When sulfur substituting for oxygen (S_O) in monoclinic zirconium(IV) oxide (charge -1, spin 1/2, on the O site with 3 Zr at a mean 2.09 Å, about C1 symmetry, nucleus: Zr with 7 O at 2.03 to 2.32 Å, 4.0 Å from the atom with the most spin) is calculated with HSE06 (remark: hardly checked against measurements for such a metal; much of the isotropic part may be the PAW potential's error; the isotropic part is numerically unsure by about 3 MHz; the orbital term is left out, and may be large; the isotropic part lacks core polarization), the principal ⁹¹Zr hyperfine value (smallest in size) is 2.29 MHz, the principal ⁹¹Zr hyperfine value (middle in size) is 3.27 MHz and the principal ⁹¹Zr hyperfine value (largest in size) is 5.40 MHz.